Simulation summary

According to r2SCAN+rVV10, PbLu2S4 (space group #62) has a net moment of 0.00 μB per atom.
According to HSE06+D3, ZnCrO4 (space group Cmcm) has a net moment of 0.00 μB per atom.
At the HSE06+D3 level, ordered InSb0.5P0.5 (space group #122) shows a net moment of 0.00 μB per atom.
According to DFT-r2SCAN, tetragonal dysprosium orthoniobate (remark: 4f moments left out) has a net moment of 0.00 μB per atom.